CdCe2N2Se2 [P4_2/nmc, No. 137] was studied in strained cells' stresses (r²SCAN), where its P-wave modulus (AMSET input) equals 125 GPa.

Within strained cells' stresses (r²SCAN+U), Ag3Cu8AuO6 [C2/m] is found to have a P-wave modulus (AMSET input) of 94 GPa.

Within strained cells' stresses (r²SCAN+rVV10), Au2SbAsTe2 [P21/c] (temperature: 600, bands: hse06, carriers: electrons, doping: 19) is found to have a P-wave modulus (AMSET input) of 69 GPa.

Within strained cells' stresses (r²SCAN+rVV10), V2O5 (vanadium oxide) [P4/n, No. 85] (temperature: 900, bands: hse06, carriers: electrons, doping: 19) is found to have a P-wave modulus (AMSET input) of 90 GPa.

Ba3Bi2 intermetallic [Pnma, No. 62] (temperature: 300, bands: hse06, carriers: holes, doping: 19) was studied in strained cells' stresses (r²SCAN+rVV10), where its P-wave modulus (AMSET input) equals 42 GPa.

Within strained cells' stresses (r²SCAN), half-Heusler PbPtZr (temperature: 900, bands: hse06, carriers: holes, doping: 19) is found to have a P-wave modulus (AMSET input) of 212 GPa.

Within strained cells' stresses (r²SCAN+rVV10), Be3P2 [I-42d] (temperature: 300, bands: hse06, carriers: electrons, doping: 19) is found to have a P-wave modulus (AMSET input) of 199 GPa.

Within strained cells' stresses (r²SCAN), RuP4 (ruthenium phosphide) [C2/c, No. 15] (temperature: 600, bands: hse06, carriers: holes, doping: 19) is found to have a P-wave modulus (AMSET input) of 308 GPa.